Relaxed structures from a DFT study of Al on Si's site at the C core of the 90° Shockley partial in SiC (F-43m)

They can include metastable forms and reference structures, such as a clean host or a free molecule. Learned potentials proposed many of the starting structures, and made any amorphous part.

The defect in the dipole's cell (AlC288Si287, charge -1), relaxed in r2SCAN:
576
Lattice="15.0888 -15.1411 0.0158 16.9147 15.1411 -0.0209 0 0 12.3218" pbc="T T T"
Si 17.458 -12.284 0.011
C 12.053 -10.414 0.011
Si 13.836 -9.778 0.009
C 8.442 -7.879 0.017
C 13.821 -7.883 0.007
Si 15.607 -7.254 0.006
C 15.637 -5.364 0.008
C 20.927 -5.38 0.004
Si 22.712 -4.795 0.021
Si 6.6 -4.693 0.011
Si 17.427 -4.735 0.004
C 22.752 -2.9 0.021
C 27.847 -2.917 0.008
C 6.524 -2.803 0.006
C 17.536 -2.845 0.002
Si 2.874 -2.194 0.011
Si 14.035 -2.198 0.002
C 2.615 -0.308 0.033
C 14.294 -0.315 0.003
Si 0.81 0.322 0.004
Si 6.05 0.362 0.017
C 16.279 2.211 -0.003
C 27.268 2.159 0.007
Si 18.081 2.843 -0.006
Si 29.043 2.83 -0.006
Si 12.824 2.898 -0.001
C 18.154 4.735 0
C 23.548 4.688 0.03
C 12.868 4.762 0.005
Si 25.351 5.333 0.005
Si 14.629 5.378 0.002
Si 19.95 5.356 0.005
C 9.347 7.225 0.005
C 14.638 7.255 0.005
C 19.967 7.255 0.002
Si 11.104 7.851 0.021
Si 16.4 7.888 -0.001
Si 21.755 7.89 0.007
C 16.365 9.775 -0.004
C 21.731 9.791 -0.004
Si 12.832 10.353 0.009
Si 18.127 10.41 -0.007
C 18.031 12.299 -0.015
Si 14.469 12.907 -0.017
Si 10.915 0.499 0.137
Si 23.544 2.76 0.067
C 11.098 9.714 0.055
Si 24.52 -2.327 0.166
C 25.058 -0.498 0.609
Si 8.814 0.504 1.165
C 26.592 -0.493 1.318
C 9.409 -2.732 1.448
C 13.052 -12.935 1.547
C 14.738 -10.406 1.549
C 20.031 -10.367 1.53
Si 16.507 -9.77 1.547
C 11.129 -7.886 1.547
C 16.49 -7.884 1.545
C 21.777 -7.882 1.537
Si 12.929 -7.253 1.548
Si 23.55 -7.293 1.55
Si 18.264 -7.249 1.542
C 12.963 -5.352 1.548
C 18.29 -5.368 1.544
C 7.549 -5.295 1.547
Si 20.07 -4.755 1.541
Si 9.367 -4.66 1.508
Si 14.77 -4.73 1.547
C 20.149 -2.868 1.539
C 14.877 -2.837 1.548
Si 21.926 -2.275 1.549
Si 11.339 -2.152 1.526
Si 16.698 -2.204 1.539
C 22.171 -0.379 1.49
C 16.936 -0.317 1.526
Si 18.763 0.31 1.497
Si 30.173 0.312 1.512
C 3.26 2.229 1.533
C 13.648 2.218 1.54
C 18.961 2.201 1.528
C 8.449 2.316 1.465
Si 15.426 2.849 1.54
Si 20.795 2.807 1.534
Si 4.983 2.906 1.516
Si 10.202 2.943 1.525
C 15.496 4.736 1.541
C 20.846 4.714 1.544
C 26.243 4.668 1.539
C 10.223 4.787 1.54
Si 6.699 5.404 1.506
Si 11.99 5.379 1.545
Si 17.275 5.369 1.54
C 17.292 7.26 1.54
C 22.667 7.256 1.55
Si 13.749 7.872 1.547
Si 19.071 7.893 1.54
C 19.042 9.789 1.535
Si 15.465 10.395 1.538
Si 20.821 10.432 1.535
C 15.372 12.281 1.524
Si 17.109 12.931 1.524
C 16.888 14.822 1.519
Si 14.814 -12.295 1.55
Si 11.13 -9.803 1.552
Si 7.544 -7.229 1.559
C 23.543 -5.446 1.571
Si 25.292 -4.842 1.625
C 3.825 -2.812 1.555
Si 26.963 -2.332 1.554
Si 5.61 -2.143 1.568
C 5.336 -0.257 1.613
C 11.757 -0.302 1.588
Si 3.48 0.345 1.564
Si 13.501 0.327 1.558
Si 26.267 2.727 1.553
Si 22.653 5.331 1.568
C 11.993 7.24 1.557
C 13.722 9.749 1.551
C 25.263 -2.996 1.714
C 24.384 2.11 1.658
Si 23.919 0.23 1.871
C 9.092 -0.278 2.893
Si 8.602 -2.103 3.021
C 29.279 -0.336 3.012
Si 21.341 0.268 3.018
Si 27.4 0.263 2.964
Si 7.579 2.948 3.014
C 7.581 4.8 3.042
C 15.715 -12.926 3.089
Si 17.465 -12.285 3.092
C 12.05 -10.422 3.089
C 17.395 -10.402 3.087
Si 13.834 -9.782 3.087
Si 19.151 -9.758 3.081
C 8.441 -7.882 3.096
C 13.822 -7.887 3.086
C 19.132 -7.888 3.082
Si 15.608 -7.255 3.085
Si 20.898 -7.272 3.079
Si 10.235 -7.23 3.084
C 15.643 -5.366 3.084
C 20.902 -5.415 3.084
C 10.254 -5.302 3.071
Si 22.672 -4.848 3.092
Si 12.079 -4.704 3.086
Si 17.433 -4.736 3.082
Si 6.652 -4.635 3.094
C 22.674 -3.018 3.088
C 27.849 -2.904 3.102
C 12.163 -2.806 3.096
C 17.534 -2.847 3.079
C 6.646 -2.668 3.092
Si 2.867 -2.197 3.089
Si 14.025 -2.191 3.09
Si 19.328 -2.225 3.076
C 2.624 -0.306 3.087
C 14.296 -0.308 3.111
C 19.546 -0.334 3.056
Si 0.822 0.324 3.071
Si 10.866 0.344 3.091
Si 16.106 0.324 3.085
C 11.017 2.231 3.059
C 16.285 2.212 3.078
C 21.657 2.16 3.097
C 27.243 2.164 3.065
C 5.822 2.351 3.068
Si 18.087 2.841 3.073
Si 29.031 2.819 3.061
Si 12.791 2.853 3.075
C 12.849 4.732 3.083
C 18.159 4.737 3.078
C 23.545 4.684 3.129
Si 25.351 5.329 3.087
Si 9.345 5.397 3.073
Si 14.619 5.362 3.082
Si 19.956 5.361 3.082
C 9.342 7.247 3.082
C 14.633 7.243 3.085
C 19.977 7.267 3.08
Si 11.109 7.845 3.101
Si 16.397 7.882 3.081
Si 21.771 7.907 3.085
C 11.096 9.697 3.129
C 16.365 9.77 3.077
C 21.762 9.831 3.076
Si 12.829 10.356 3.094
Si 18.126 10.407 3.074
C 18.027 12.297 3.064
Si 14.464 12.915 3.056
Si 6.014 0.502 3.215
Si 23.532 2.757 3.186
Si 24.355 -2.352 3.267
C 23.844 -0.513 3.733
Si 8.106 0.51 4.25
C 22.304 -0.5 4.404
C 26.734 -0.381 4.549
C 8.439 2.318 4.549
C 13.038 -12.938 4.623
Si 14.808 -12.3 4.628
C 14.734 -10.41 4.629
C 20.03 -10.364 4.63
Si 11.148 -9.781 4.629
Si 16.504 -9.773 4.627
C 11.138 -7.873 4.623
C 16.487 -7.888 4.625
C 21.779 -7.881 4.62
Si 18.261 -7.254 4.623
Si 23.551 -7.283 4.637
Si 7.543 -7.231 4.637
Si 12.934 -7.248 4.624
C 12.968 -5.352 4.621
C 18.285 -5.375 4.622
C 23.545 -5.429 4.632
C 7.548 -5.3 4.633
Si 20.064 -4.768 4.626
Si 9.364 -4.663 4.623
Si 14.773 -4.73 4.622
C 20.135 -2.892 4.62
C 3.807 -2.831 4.623
C 14.884 -2.841 4.623
C 9.402 -2.735 4.619
Si 21.909 -2.331 4.614
Si 26.958 -2.276 4.633
Si 16.699 -2.205 4.62
Si 5.575 -2.144 4.628
C 16.939 -0.318 4.62
Si 3.418 0.336 4.646
Si 13.438 0.339 4.647
Si 18.743 0.314 4.603
Si 30.152 0.309 4.571
C 3.254 2.229 4.622
C 13.637 2.22 4.621
C 18.948 2.207 4.616
Si 15.424 2.846 4.617
Si 20.775 2.822 4.62
Si 26.337 2.806 4.638
Si 4.979 2.911 4.62
Si 10.196 2.897 4.596
C 15.494 4.734 4.622
C 20.839 4.724 4.627
C 26.278 4.712 4.622
C 10.219 4.758 4.606
Si 22.646 5.342 4.649
Si 6.701 5.403 4.594
Si 11.985 5.368 4.625
Si 17.275 5.365 4.619
C 11.992 7.231 4.636
C 17.291 7.256 4.62
C 22.663 7.262 4.63
Si 13.749 7.866 4.626
Si 19.069 7.888 4.62
C 13.725 9.74 4.625
C 19.038 9.781 4.614
Si 15.465 10.396 4.614
Si 20.815 10.423 4.614
C 15.371 12.286 4.602
Si 17.11 12.932 4.602
C 16.889 14.825 4.584
Si 25.301 -4.831 4.684
C 25.278 -2.976 4.74
Si 11.296 -2.154 4.651
C 5.163 -0.283 4.682
C 11.576 -0.271 4.694
C 24.556 2.143 4.742
Si 24.986 0.255 4.958
C 7.825 -0.285 5.96
Si 21.514 0.264 6.048
Si 8.319 -2.137 6.093
C 19.633 -0.336 6.101
C 29.361 -0.339 6.126
Si 27.565 0.261 6.083
C 21.689 2.165 6.135
C 5.874 2.255 6.144
Si 7.588 2.935 6.102
C 7.579 4.787 6.127
Si 9.347 5.382 6.143
C 9.347 7.224 6.148
C 18.031 12.299 6.146
Si 14.469 12.907 6.143
C 15.708 -12.927 6.171
Si 17.458 -12.284 6.173
C 12.053 -10.414 6.171
C 17.394 -10.398 6.168
Si 13.835 -9.778 6.17
Si 19.149 -9.741 6.163
C 8.442 -7.879 6.178
C 13.821 -7.884 6.167
C 19.136 -7.87 6.163
Si 15.607 -7.254 6.166
Si 20.91 -7.25 6.165
Si 10.24 -7.24 6.164
C 15.637 -5.364 6.162
C 20.926 -5.381 6.166
C 10.27 -5.327 6.151
Si 22.712 -4.796 6.184
Si 6.6 -4.693 6.172
Si 12.09 -4.716 6.162
Si 17.427 -4.736 6.161
C 22.751 -2.899 6.183
C 27.848 -2.917 6.168
C 6.524 -2.803 6.167
C 12.194 -2.824 6.161
C 17.535 -2.845 6.159
Si 2.874 -2.194 6.172
Si 14.035 -2.198 6.163
Si 19.339 -2.224 6.155
C 2.615 -0.308 6.193
C 14.294 -0.315 6.164
Si 0.81 0.322 6.165
Si 16.095 0.322 6.152
Si 6.05 0.362 6.177
C 16.279 2.211 6.159
C 27.267 2.159 6.167
C 11.072 2.343 6.154
Si 18.081 2.842 6.156
Si 23.543 2.758 6.227
Si 29.042 2.829 6.155
Si 12.824 2.898 6.161
C 18.154 4.735 6.162
C 23.548 4.686 6.189
C 12.868 4.762 6.166
Si 25.35 5.332 6.166
Si 14.629 5.378 6.164
Si 19.95 5.356 6.166
C 14.638 7.255 6.167
C 19.967 7.255 6.163
Si 11.104 7.85 6.177
Si 16.4 7.888 6.161
Si 21.755 7.889 6.168
C 11.099 9.712 6.199
C 16.365 9.775 6.157
C 21.731 9.791 6.157
Si 12.832 10.353 6.162
Si 18.127 10.41 6.154
Si 24.519 -2.329 6.335
Si 10.915 0.499 6.299
C 25.056 -0.499 6.771
Si 8.814 0.505 7.326
C 26.591 -0.494 7.478
C 23.583 -5.474 7.645
C 9.41 -2.732 7.609
C 22.169 -0.368 7.644
C 8.449 2.317 7.626
C 13.051 -12.935 7.708
Si 14.813 -12.296 7.711
C 14.736 -10.407 7.709
C 20.03 -10.37 7.691
Si 11.13 -9.803 7.713
Si 16.505 -9.772 7.708
C 11.129 -7.886 7.708
C 16.486 -7.887 7.705
C 21.776 -7.883 7.698
Si 12.929 -7.254 7.708
Si 18.26 -7.25 7.706
Si 23.552 -7.286 7.699
Si 7.544 -7.229 7.72
C 12.964 -5.353 7.708
C 18.274 -5.37 7.694
C 7.549 -5.295 7.708
Si 20.061 -4.763 7.716
Si 9.367 -4.66 7.669
Si 14.771 -4.731 7.706
C 20.145 -2.87 7.697
C 3.824 -2.812 7.716
C 14.878 -2.838 7.708
Si 21.927 -2.271 7.722
Si 26.961 -2.334 7.716
Si 11.339 -2.152 7.687
Si 16.699 -2.206 7.7
Si 5.609 -2.143 7.729
C 11.757 -0.301 7.75
C 16.937 -0.318 7.687
Si 3.48 0.344 7.725
Si 13.502 0.328 7.72
Si 18.766 0.309 7.659
Si 30.172 0.311 7.673
C 3.26 2.228 7.694
C 13.648 2.219 7.702
C 18.962 2.201 7.689
Si 26.266 2.727 7.714
Si 15.426 2.849 7.701
Si 20.796 2.806 7.694
Si 4.983 2.905 7.677
Si 10.2 2.947 7.686
C 15.496 4.737 7.703
C 20.846 4.713 7.704
C 26.243 4.669 7.7
C 10.22 4.792 7.699
Si 22.654 5.331 7.729
Si 6.698 5.408 7.669
Si 11.988 5.382 7.705
Si 17.275 5.368 7.702
C 11.99 7.242 7.717
C 17.291 7.26 7.702
C 22.667 7.255 7.71
Si 13.745 7.873 7.708
Si 19.07 7.892 7.702
C 13.716 9.749 7.71
C 19.041 9.788 7.697
Si 15.461 10.395 7.698
Si 20.82 10.432 7.696
C 15.371 12.281 7.685
Si 17.108 12.93 7.684
C 16.887 14.821 7.679
Si 25.285 -4.848 7.775
C 5.336 -0.257 7.774
C 24.384 2.113 7.817
C 25.265 -2.999 7.874
Si 23.916 0.233 8.034
C 9.092 -0.277 9.054
Si 27.399 0.263 9.125
C 12.049 -10.422 9.25
C 17.39 -10.409 9.248
Si 13.833 -9.783 9.248
Si 19.145 -9.763 9.241
C 13.821 -7.888 9.247
C 19.12 -7.904 9.243
Si 15.607 -7.257 9.246
Si 20.883 -7.263 9.24
Si 10.236 -7.23 9.245
C 15.64 -5.368 9.245
C 20.817 -5.442 9.244
C 10.256 -5.302 9.232
Si 12.081 -4.704 9.247
Si 17.431 -4.739 9.243
C 22.667 -2.951 9.241
C 17.534 -2.849 9.24
Si 2.866 -2.197 9.25
Si 19.332 -2.228 9.237
Si 8.602 -2.103 9.182
C 2.623 -0.307 9.248
C 19.549 -0.334 9.217
C 29.279 -0.336 9.172
Si 0.821 0.322 9.232
Si 16.107 0.322 9.246
Si 21.346 0.27 9.181
C 11.016 2.235 9.22
C 16.286 2.212 9.239
C 27.242 2.165 9.226
C 5.822 2.35 9.229
Si 18.089 2.84 9.234
Si 29.03 2.818 9.222
Si 7.578 2.95 9.175
Si 12.79 2.855 9.237
C 12.847 4.734 9.244
C 18.16 4.736 9.239
C 7.58 4.8 9.203
Si 25.352 5.33 9.248
Si 9.342 5.405 9.234
Si 14.618 5.363 9.243
Si 19.957 5.359 9.243
C 14.63 7.244 9.246
C 9.338 7.252 9.243
C 19.977 7.266 9.241
Si 16.395 7.882 9.242
Si 21.771 7.907 9.246
C 16.361 9.77 9.238
C 21.762 9.831 9.237
Si 18.123 10.407 9.235
C 18.026 12.296 9.226
Si 14.462 12.915 9.217
C 15.713 -12.929 9.25
Si 17.462 -12.288 9.253
C 8.441 -7.881 9.257
Al 22.67 -4.862 9.252
Si 6.652 -4.635 9.254
C 27.849 -2.903 9.264
C 12.165 -2.806 9.257
C 6.646 -2.668 9.253
Si 14.026 -2.192 9.251
C 14.297 -0.308 9.272
Si 10.865 0.346 9.252
C 21.659 2.164 9.258
Si 23.533 2.759 9.348
C 23.546 4.685 9.29
Si 11.102 7.85 9.263
C 11.091 9.7 9.29
Si 12.82 10.356 9.255
Si 24.342 -2.346 9.426
Si 6.014 0.502 9.376
C 23.848 -0.491 9.899
Si 8.106 0.511 10.411
C 22.308 -0.48 10.579
C 26.736 -0.378 10.711
Si 30.151 0.308 10.732
C 8.438 2.319 10.71
C 16.889 14.824 10.746
C 13.037 -12.938 10.784
Si 14.807 -12.301 10.789
C 14.732 -10.411 10.79
C 20.029 -10.366 10.791
Si 11.149 -9.78 10.791
Si 16.503 -9.775 10.788
C 11.139 -7.872 10.784
C 16.484 -7.89 10.787
C 21.778 -7.88 10.78
Si 18.257 -7.254 10.781
Si 23.553 -7.275 10.809
Si 7.543 -7.23 10.798
Si 12.935 -7.248 10.786
C 12.969 -5.352 10.783
C 18.27 -5.376 10.793
C 7.549 -5.299 10.794
Si 20.056 -4.775 10.771
Si 9.364 -4.662 10.784
Si 14.775 -4.731 10.785
C 20.134 -2.893 10.782
C 3.807 -2.831 10.784
C 14.885 -2.842 10.784
C 9.402 -2.734 10.78
Si 21.911 -2.323 10.759
Si 26.954 -2.275 10.793
Si 11.296 -2.154 10.811
Si 16.702 -2.207 10.781
Si 5.574 -2.144 10.789
C 5.162 -0.283 10.843
C 16.94 -0.319 10.781
Si 3.418 0.336 10.807
Si 13.438 0.339 10.808
Si 18.746 0.313 10.763
C 3.253 2.228 10.783
C 13.637 2.22 10.781
C 18.95 2.206 10.778
Si 15.424 2.846 10.777
Si 20.777 2.821 10.783
Si 26.339 2.809 10.8
Si 4.979 2.911 10.781
Si 10.194 2.901 10.758
C 15.494 4.734 10.782
C 20.839 4.724 10.789
C 26.28 4.715 10.783
C 10.216 4.764 10.769
Si 22.647 5.343 10.81
Si 6.699 5.407 10.753
Si 11.982 5.371 10.786
Si 17.275 5.365 10.78
C 11.988 7.235 10.799
C 17.29 7.256 10.781
C 22.664 7.262 10.791
Si 13.745 7.867 10.788
Si 19.069 7.887 10.781
C 13.719 9.741 10.788
C 19.037 9.781 10.774
Si 15.461 10.396 10.776
Si 20.814 10.423 10.775
C 15.37 12.286 10.763
Si 17.109 12.932 10.763
C 23.585 -5.456 10.878
Si 25.295 -4.835 10.856
C 25.276 -2.974 10.899
C 11.576 -0.271 10.855
C 24.56 2.152 10.907
Si 24.99 0.265 11.119
C 7.825 -0.285 12.121
Si 21.518 0.263 12.208
Si 27.567 0.262 12.243
C 15.708 -12.927 12.332
C 17.394 -10.398 12.329
Si 19.149 -9.74 12.322
C 19.136 -7.869 12.324
Si 10.24 -7.239 12.325
Si 20.91 -7.25 12.318
C 10.27 -5.327 12.312
Si 12.09 -4.715 12.323
C 12.195 -2.824 12.322
Si 19.341 -2.224 12.31
Si 8.319 -2.137 12.254
C 19.635 -0.336 12.265
C 29.362 -0.339 12.288
Si 16.095 0.322 12.312
C 21.69 2.165 12.302
C 5.874 2.255 12.305
C 11.072 2.343 12.314
Si 7.588 2.935 12.262
C 7.579 4.787 12.288
Si 9.347 5.382 12.312
